DFT results

## BaFeTeO<sub>6</sub> (space group P312)
PBEsol+SOC results
maximum site-projected spin moment: 1.733 Bohr magnetons
maximum magnitude of the site-projected orbital moment: 0.006 Bohr magnetons

## SrCuNiF6 (space group C2), (100) surface, 8.1 Å film
r²SCAN results
maximum site-projected spin moment: 1.749 Bohr magnetons

## MoOCl3 (space group C2)
HISS results
remark: doubtful: the result may have an error that comes from the set-up or the analysis
maximum site-projected spin moment: 0.505 Bohr magnetons

## LiH<sub>2</sub>N, neutral Li-site vacancy (V<sub>Li</sub>) in a sheet, 48-atom simulation cell
LAK results
remark: doubtful: the result may have an error that comes from the set-up or the analysis
maximum site-projected spin moment: 0.108 Bohr magnetons